{"formula": "Mg2HgCdS4", "sg": "I-42m", "case": "(102) surface, ending in Mg2HgCdS4 over Mg2HgCdS4, from the bulk band edges", "xc": "hybrid DFT (HSE06)", "valence band maximum below the vacuum level [eV]": 6.77}
{"formula": "Nb₂O₃", "sg": "R3̄, #148", "case": "(011̄2) slab, outermost layer NbO (out of NbO₂), subsurface O (out of NbO₂) and NbO, from the bulk band edges", "xc": "hybrid DFT (HSE06)", "valence band maximum below the vacuum level [eV]": 3.38}
{"formula": "As₂CaGa₂", "sg": "P6₃/mmc, #194", "case": "(101̄0) slab, outermost layer Ga (out of GaAs), subsurface As (out of GaAs) and Ca, from the bulk band edges", "xc": "hybrid DFT (HSE06)", "valence band maximum below the vacuum level [eV]": 2.91}
{"formula": "H₂O₅V₂", "sg": "C2/m, #12", "case": "(201̄) slab, outermost layer a half layer of O, subsurface H, from the bulk band edges", "xc": "r²SCAN+U+rVV10", "valence band maximum below the vacuum level [eV]": 6.69}